Relaxed structures from a DFT study of interstitial Al at the perfect 60° dislocation in Si (Fd-3m)

They can include metastable forms and reference structures, such as a clean host or a free molecule. Learned potentials proposed many of the starting structures, and made any amorphous part.

The defect in the dipole's cell (AlSi576, charge +1), relaxed in r2SCAN:
577
Lattice="18.2425 -18.9558 -1.0481 21.6862 18.9558 0.6063 0 0 15.3992" pbc="T T T"
Si 23.847 -0.413 -0.176
Si 17.622 -2.763 -0.06
Si 25.999 0.456 -0.139
Si 19.826 -16.201 0.003
Si 22.111 -15.402 0.018
Si 20.047 -6.723 0.05
Si 15.474 -3.6 0.005
Si 22.099 -3.561 -0.029
Si 24.311 -2.749 -0.004
Si 15.475 -15.433 0.053
Si 15.635 -13.082 0.126
Si 22.275 -13.033 0.068
Si 17.843 -12.251 0.082
Si 24.549 -12.27 0.11
Si 17.89 -9.891 0.102
Si 24.593 -9.875 0.108
Si 20.101 -9.086 0.079
Si 13.497 -6.837 0.14
Si 26.839 -6.648 0.126
Si 15.639 -5.953 0.084
Si 22.259 -5.926 0.051
Si 11.299 -3.181 0.139
Si 13.539 -9.156 0.169
Si 26.849 -9.074 0.169
Si 29.09 -5.757 0.194
Si 29.085 -3.301 0.162
Si 11.339 -9.889 0.335
Si 10.893 -0.933 0.328
Si 31.521 -2.634 0.355
Si 32.159 -0.316 0.436
Si 9.128 -6.146 0.475
Si 38.806 -0.428 0.508
Si 34.465 0.402 0.492
Si 6.913 -6.788 0.594
Si 9.144 -3.86 0.582
Si 4.992 -2.747 0.749
Si 34.936 2.732 0.713
Si 30.797 3.827 0.905
Si 33.027 6.759 0.875
Si 5.438 -0.411 0.963
Si 7.712 0.31 1.034
Si 1.154 0.411 0.968
Si 30.81 6.117 1.001
Si 8.401 2.62 1.13
Si 28.6 9.861 1.128
Si 10.841 3.291 1.34
Si 10.841 5.745 1.295
Si 26.463 6.759 1.277
Si 13.086 9.064 1.316
Si 26.413 9.093 1.269
Si 24.304 13.064 1.339
Si 28.667 3.081 1.37
Si 17.674 5.913 1.43
Si 24.3 5.931 1.381
Si 13.092 6.637 1.359
Si 19.885 6.71 1.426
Si 19.836 9.073 1.395
Si 15.342 9.865 1.372
Si 22.047 9.877 1.368
Si 22.098 12.236 1.388
Si 15.391 12.261 1.371
Si 17.666 13.02 1.409
Si 24.46 15.416 1.411
Si 15.618 2.726 1.494
Si 22.305 2.744 1.534
Si 17.826 3.548 1.513
Si 24.455 3.581 1.476
Si 17.835 15.388 1.459
Si 20.122 16.187 1.47
Si 13.972 -0.458 1.674
Si 20.536 -0.416 1.723
Si 16.11 0.389 1.664
Si 22.716 0.404 1.734
Si 29.099 0.823 1.7
Si 18.756 -15.401 1.937
Si 18.751 -3.569 1.881
Si 14.375 -2.808 1.925
Si 20.935 -2.763 1.874
Si 27.134 -0.332 1.869
Si 16.517 -16.239 1.957
Si 18.929 -13.041 1.996
Si 21.168 -12.24 1.993
Si 21.217 -9.872 2.004
Si 16.799 -9.096 2.033
Si 23.455 -9.084 2.023
Si 16.737 -6.744 2.009
Si 23.413 -6.706 1.989
Si 18.921 -5.929 1.967
Si 25.648 -5.893 2.03
Si 12.364 -3.909 2.043
Si 25.529 -3.512 1.959
Si 27.771 -2.636 2.033
Si 14.588 -12.257 2.062
Si 14.615 -9.922 2.09
Si 27.974 -9.919 2.113
Si 30.229 -6.616 2.142
Si 12.436 -6.191 2.118
Si 32.519 -5.876 2.243
Si 10.238 -9.165 2.298
Si 32.643 -3.488 2.284
Si 34.99 -2.761 2.343
Si 10.23 -6.864 2.36
Si 35.486 -0.428 2.417
Si 37.764 0.381 2.439
Si 31.315 0.696 2.39
Si 5.866 -5.966 2.541
Si 8.126 -2.953 2.541
Si 5.939 -3.639 2.641
Si 33.986 3.626 2.669
Si 10.846 -0.9 2.772
Si 31.786 2.957 2.777
Si 34.07 5.953 2.772
Si 2.196 -0.399 2.892
Si 4.483 0.405 2.932
Si 8.568 -0.671 2.954
Si 4.956 2.743 2.99
Si 29.713 6.829 2.969
Si 29.699 9.132 3.027
Si 7.301 3.466 3.057
Si 7.421 5.857 3.091
Si 27.542 6.06 3.224
Si 9.709 6.6 3.197
Si 11.962 9.905 3.223
Si 25.319 9.909 3.193
Si 25.351 12.242 3.239
Si 12.147 2.625 3.321
Si 27.612 3.743 3.349
Si 14.283 5.879 3.305
Si 16.517 6.694 3.341
Si 23.193 6.726 3.306
Si 16.48 9.074 3.306
Si 23.139 9.08 3.283
Si 18.719 9.86 3.32
Si 18.774 12.228 3.331
Si 21.014 13.028 3.323
Si 25.539 2.785 3.423
Si 14.392 3.496 3.383
Si 21.171 3.558 3.44
Si 21.008 5.916 3.353
Si 21.193 15.388 3.383
Si 23.436 16.22 3.363
Si 12.686 0.306 3.501
Si 18.989 2.748 3.458
Si 17.221 -0.423 3.629
Si 19.385 0.402 3.623
Si 23.867 -0.405 3.709
Si 26.015 0.469 3.748
Si 22.097 -3.562 3.822
Si 17.633 -2.766 3.797
Si 19.823 -16.2 3.852
Si 15.48 -15.431 3.898
Si 22.105 -15.395 3.865
Si 22.273 -13.029 3.916
Si 17.846 -12.252 3.931
Si 20.101 -9.087 3.928
Si 20.045 -6.723 3.897
Si 15.641 -5.956 3.939
Si 22.257 -5.927 3.9
Si 15.486 -3.601 3.85
Si 11.221 -3 3.852
Si 24.309 -2.747 3.851
Si 15.638 -13.077 3.968
Si 24.546 -12.267 3.957
Si 17.89 -9.892 3.951
Si 24.592 -9.874 3.957
Si 13.547 -9.181 4.048
Si 26.848 -9.076 4.018
Si 13.513 -6.871 4.045
Si 26.838 -6.651 3.977
Si 29.092 -5.765 4.042
Si 29.084 -3.315 4.006
Si 11.341 -9.902 4.19
Si 31.522 -2.65 4.205
Si 9.138 -6.097 4.312
Si 32.162 -0.337 4.29
Si 6.924 -6.754 4.436
Si 9.136 -3.798 4.406
Si 38.803 -0.431 4.354
Si 34.467 0.402 4.351
Si 5.018 -2.748 4.613
Si 34.942 2.735 4.562
Si 33.021 6.747 4.73
Si 1.134 0.415 4.808
Si 30.805 3.794 4.768
Si 5.539 -0.423 4.853
Si 30.806 6.091 4.853
Si 7.883 0.289 4.971
Si 8.434 2.626 4.991
Si 28.6 9.894 4.973
Si 26.416 6.867 5.112
Si 26.393 9.175 5.112
Si 10.857 3.299 5.199
Si 10.847 5.75 5.15
Si 24.29 5.947 5.232
Si 13.097 6.639 5.211
Si 13.088 9.065 5.168
Si 19.836 9.073 5.244
Si 15.344 9.863 5.224
Si 22.048 9.878 5.215
Si 22.099 12.238 5.238
Si 15.393 12.256 5.224
Si 24.311 13.057 5.189
Si 15.607 2.727 5.34
Si 28.718 2.975 5.272
Si 24.432 3.592 5.328
Si 17.67 5.911 5.279
Si 19.884 6.708 5.274
Si 17.668 13.016 5.259
Si 17.838 15.382 5.309
Si 24.477 15.413 5.268
Si 20.121 16.183 5.317
Si 22.288 2.754 5.383
Si 17.82 3.543 5.361
Si 13.841 -0.502 5.495
Si 16.006 0.378 5.496
Si 20.528 -0.417 5.57
Si 22.683 0.411 5.572
Si 18.755 -3.573 5.736
Si 20.936 -2.762 5.725
Si 27.231 -0.329 5.701
Si 16.521 -16.234 5.807
Si 18.76 -15.403 5.79
Si 18.93 -13.042 5.848
Si 21.169 -12.241 5.845
Si 23.413 -6.707 5.839
Si 18.928 -5.931 5.819
Si 12.292 -3.737 5.806
Si 25.533 -3.512 5.807
Si 14.377 -2.81 5.762
Si 14.6 -12.274 5.916
Si 14.632 -9.949 5.95
Si 21.217 -9.873 5.855
Si 16.803 -9.095 5.884
Si 23.455 -9.086 5.874
Si 16.745 -6.741 5.861
Si 12.389 -6.062 5.934
Si 25.647 -5.893 5.881
Si 27.78 -2.643 5.877
Si 27.975 -9.915 5.963
Si 30.231 -6.613 5.994
Si 10.243 -9.142 6.137
Si 32.522 -5.877 6.096
Si 32.65 -3.489 6.136
Si 10.223 -6.839 6.199
Si 34.997 -2.761 6.192
Si 31.377 0.66 6.24
Si 35.505 -0.43 6.266
Si 37.78 0.382 6.291
Si 5.882 -5.954 6.398
Si 8.188 -2.949 6.415
Si 29.089 0.883 6.37
Si 5.984 -3.625 6.506
Si 34.009 3.627 6.527
Si 31.822 2.943 6.626
Si 34.079 5.953 6.622
Si 2.172 -0.4 6.719
Si 4.44 0.415 6.74
Si 4.952 2.747 6.831
Si 29.709 6.857 6.8
Si 8.772 -0.725 6.912
Si 7.299 3.48 6.897
Si 7.419 5.867 6.937
Si 29.703 9.156 6.865
Si 27.504 6.179 7.027
Si 9.708 6.606 7.046
Si 27.568 3.896 7.073
Si 23.138 9.091 7.135
Si 11.963 9.908 7.074
Si 25.318 9.928 7.064
Si 25.36 12.259 7.101
Si 12.151 2.595 7.18
Si 25.557 2.799 7.245
Si 14.391 3.487 7.237
Si 14.282 5.873 7.158
Si 21.005 5.92 7.206
Si 16.516 6.69 7.193
Si 23.187 6.738 7.156
Si 16.48 9.071 7.158
Si 18.719 9.857 7.171
Si 18.773 12.225 7.182
Si 21.012 13.025 7.174
Si 21.186 15.384 7.231
Si 23.424 16.215 7.206
Si 18.982 2.75 7.309
Si 21.163 3.561 7.292
Si 17.204 -0.42 7.448
Si 12.754 0.281 7.425
Si 23.819 -0.4 7.526
Si 19.375 0.402 7.458
Si 25.958 0.452 7.528
Si 17.622 -2.76 7.64
Si 19.829 -16.203 7.705
Si 22.112 -15.402 7.719
Si 20.047 -6.722 7.75
Si 15.474 -3.597 7.706
Si 22.101 -3.559 7.671
Si 24.309 -2.737 7.694
Si 15.494 -15.431 7.757
Si 15.643 -13.08 7.826
Si 22.276 -13.033 7.768
Si 24.549 -12.269 7.81
Si 17.848 -12.249 7.782
Si 17.892 -9.89 7.802
Si 24.595 -9.874 7.809
Si 20.103 -9.085 7.779
Si 13.5 -6.831 7.84
Si 26.842 -6.646 7.827
Si 15.641 -5.949 7.784
Si 22.259 -5.924 7.751
Si 11.3 -3.177 7.838
Si 13.544 -9.148 7.867
Si 26.85 -9.073 7.87
Si 29.095 -5.753 7.894
Si 29.096 -3.298 7.854
Si 11.345 -9.875 8.033
Si 10.893 -0.929 8.028
Si 31.542 -2.629 8.053
Si 32.242 -0.324 8.15
Si 9.129 -6.139 8.174
Si 38.817 -0.43 8.213
Si 34.518 0.397 8.213
Si 6.914 -6.776 8.293
Si 9.145 -3.854 8.282
Si 4.992 -2.748 8.45
Si 34.965 2.732 8.414
Si 30.804 3.857 8.577
Si 33.032 6.776 8.568
Si 5.435 -0.412 8.663
Si 7.71 0.31 8.733
Si 1.161 0.408 8.67
Si 30.816 6.141 8.683
Si 29.055 0.922 8.816
Si 8.4 2.62 8.83
Si 28.596 9.876 8.825
Si 28.645 3.174 8.966
Si 10.841 3.291 9.04
Si 10.841 5.745 8.996
Si 26.417 6.852 8.983
Si 13.087 9.064 9.018
Si 26.39 9.161 8.979
Si 24.305 13.061 9.045
Si 17.674 5.915 9.132
Si 24.286 5.948 9.079
Si 13.093 6.637 9.06
Si 19.885 6.712 9.128
Si 19.836 9.074 9.097
Si 15.344 9.863 9.076
Si 22.048 9.879 9.07
Si 22.097 12.237 9.09
Si 15.393 12.257 9.077
Si 17.669 13.017 9.111
Si 24.46 15.414 9.114
Si 15.618 2.727 9.196
Si 22.291 2.752 9.229
Si 17.825 3.55 9.215
Si 24.435 3.596 9.151
Si 17.841 15.384 9.162
Si 20.126 16.185 9.172
Si 13.972 -0.456 9.377
Si 20.52 -0.414 9.426
Si 16.109 0.39 9.368
Si 22.69 0.411 9.425
Si 27.201 -0.279 9.475
Si 18.762 -15.4 9.641
Si 18.751 -3.568 9.581
Si 25.544 -3.491 9.65
Si 14.375 -2.806 9.625
Si 20.935 -2.759 9.571
Si 16.525 -16.237 9.664
Si 18.932 -13.039 9.697
Si 21.171 -12.237 9.694
Si 21.221 -9.869 9.704
Si 16.798 -9.097 9.732
Si 23.458 -9.078 9.723
Si 16.737 -6.744 9.709
Si 23.42 -6.697 9.687
Si 18.921 -5.928 9.667
Si 25.654 -5.878 9.727
Si 12.364 -3.905 9.743
Si 27.786 -2.598 9.717
Si 14.585 -12.259 9.758
Si 14.615 -9.923 9.788
Si 27.975 -9.918 9.813
Si 30.229 -6.611 9.844
Si 12.438 -6.187 9.817
Si 32.519 -5.872 9.949
Si 10.241 -9.155 9.994
Si 32.643 -3.482 9.987
Si 34.994 -2.76 10.045
Si 31.171 0.715 9.967
Si 10.232 -6.857 10.06
Si 35.516 -0.433 10.13
Si 37.783 0.38 10.149
Si 5.866 -5.966 10.245
Si 8.125 -2.953 10.243
Si 5.939 -3.639 10.343
Si 31.775 2.943 10.432
Si 33.978 3.616 10.353
Si 10.844 -0.899 10.473
Si 34.066 5.946 10.46
Si 2.198 -0.401 10.597
Si 4.484 0.404 10.634
Si 29.718 6.849 10.65
Si 8.567 -0.671 10.654
Si 4.957 2.742 10.691
Si 29.701 9.147 10.721
Si 7.302 3.466 10.758
Si 7.421 5.858 10.792
Si 27.584 3.823 10.928
Si 27.532 6.124 10.885
Si 9.709 6.601 10.897
Si 11.962 9.908 10.924
Si 25.316 9.918 10.924
Si 12.147 2.625 11.021
Si 14.284 5.879 11.006
Si 16.518 6.693 11.044
Si 23.189 6.731 11.011
Si 16.482 9.073 11.01
Si 23.137 9.084 10.988
Si 18.721 9.859 11.023
Si 18.775 12.227 11.034
Si 25.349 12.249 10.957
Si 21.016 13.027 11.027
Si 25.533 2.826 11.095
Si 14.392 3.496 11.084
Si 21.17 3.56 11.142
Si 21.006 5.918 11.059
Si 21.194 15.387 11.087
Si 23.437 16.217 11.068
Si 12.685 0.306 11.203
Si 18.988 2.749 11.161
Si 17.22 -0.423 11.334
Si 19.384 0.403 11.329
Si 23.881 -0.391 11.374
Si 26.027 0.512 11.358
Si 22.104 -3.553 11.518
Si 17.633 -2.766 11.496
Si 24.319 -2.734 11.541
Si 19.826 -16.198 11.555
Si 15.473 -15.427 11.598
Si 22.107 -15.394 11.567
Si 22.274 -13.028 11.616
Si 17.845 -12.25 11.631
Si 20.102 -9.083 11.627
Si 20.049 -6.718 11.596
Si 15.641 -5.956 11.639
Si 22.262 -5.92 11.598
Si 15.487 -3.601 11.551
Si 11.22 -3 11.553
Si 15.635 -13.075 11.666
Si 24.547 -12.264 11.657
Si 17.89 -9.89 11.651
Si 24.594 -9.871 11.656
Si 13.547 -9.181 11.746
Si 26.849 -9.072 11.717
Si 13.513 -6.871 11.744
Si 26.84 -6.646 11.673
Si 29.088 -5.752 11.741
Si 29.082 -3.294 11.694
Si 11.341 -9.901 11.886
Si 31.506 -2.622 11.896
Si 32.109 -0.286 11.901
Si 9.137 -6.099 12.013
Si 34.446 0.414 12.028
Si 6.924 -6.759 12.139
Si 9.136 -3.8 12.107
Si 38.81 -0.432 12.064
Si 5.018 -2.749 12.316
Si 29.212 0.638 12.348
Si 34.932 2.739 12.252
Si 30.817 3.817 12.417
Si 33.025 6.748 12.418
Si 1.138 0.417 12.513
Si 30.808 6.108 12.534
Si 5.541 -0.424 12.555
Si 7.883 0.289 12.672
Si 8.434 2.626 12.691
Si 28.718 2.953 12.743
Si 28.603 9.888 12.676
Si 26.44 6.824 12.832
Si 26.406 9.144 12.831
Si 10.856 3.299 12.899
Si 10.847 5.75 12.85
Si 24.295 5.947 12.934
Si 13.096 6.64 12.911
Si 13.088 9.066 12.868
Si 19.836 9.071 12.948
Si 15.343 9.864 12.925
Si 22.048 9.876 12.921
Si 22.1 12.236 12.942
Si 15.392 12.257 12.926
Si 24.311 13.058 12.903
Si 15.607 2.725 13.042
Si 24.438 3.595 13.022
Si 17.671 5.909 12.982
Si 19.884 6.707 12.98
Si 17.667 13.016 12.961
Si 17.837 15.382 13.011
Si 24.477 15.414 12.976
Si 20.12 16.183 13.02
Si 22.295 2.753 13.083
Si 17.822 3.541 13.065
Si 13.839 -0.504 13.196
Si 16.005 0.376 13.199
Si 20.549 -0.415 13.269
Si 27.213 -0.317 13.341
Si 22.715 0.412 13.263
Si 18.757 -3.573 13.434
Si 20.94 -2.762 13.423
Si 16.512 -16.233 13.506
Si 18.754 -15.402 13.489
Si 18.928 -13.041 13.547
Si 21.168 -12.239 13.544
Si 23.416 -6.701 13.537
Si 18.928 -5.931 13.518
Si 12.29 -3.742 13.506
Si 25.534 -3.503 13.504
Si 14.376 -2.813 13.462
Si 14.589 -12.281 13.615
Si 14.626 -9.954 13.649
Si 21.218 -9.871 13.554
Si 16.799 -9.099 13.583
Si 23.457 -9.083 13.573
Si 16.744 -6.743 13.56
Si 12.386 -6.068 13.634
Si 25.652 -5.888 13.577
Si 27.783 -2.635 13.58
Si 27.974 -9.913 13.662
Si 30.227 -6.606 13.69
Si 10.241 -9.154 13.837
Si 32.516 -5.863 13.791
Si 32.637 -3.469 13.827
Si 10.22 -6.849 13.899
Si 34.989 -2.754 13.889
Si 31.28 0.694 13.891
Si 35.477 -0.421 13.952
Si 37.762 0.384 13.987
Si 5.884 -5.96 14.1
Si 8.188 -2.952 14.116
Si 5.984 -3.629 14.207
Si 33.978 3.615 14.218
Si 31.768 2.957 14.312
Si 34.064 5.944 14.318
Si 2.174 -0.397 14.423
Si 4.442 0.417 14.441
Si 4.954 2.748 14.532
Si 29.73 6.837 14.501
Si 8.771 -0.727 14.612
Si 7.301 3.481 14.597
Si 7.419 5.868 14.636
Si 29.701 9.14 14.568
Al 28.896 1.035 14.74
Si 27.567 6.046 14.713
Si 9.708 6.608 14.745
Si 27.646 3.71 14.757
Si 23.143 9.083 14.838
Si 11.962 9.912 14.773
Si 25.329 9.905 14.774
Si 25.366 12.243 14.807
Si 12.15 2.593 14.88
Si 25.551 2.788 14.95
Si 14.39 3.485 14.937
Si 14.28 5.871 14.858
Si 21.011 5.915 14.908
Si 16.514 6.689 14.894
Si 23.195 6.73 14.862
Si 16.479 9.069 14.857
Si 18.717 9.857 14.871
Si 18.771 12.225 14.882
Si 21.011 13.024 14.875
Si 21.185 15.384 14.932
Si 23.422 16.221 14.907
Si 18.99 2.747 15.01
Si 21.173 3.555 14.996
Si 17.213 -0.421 15.146
Si 12.752 0.279 15.125
Si 19.387 0.399 15.157
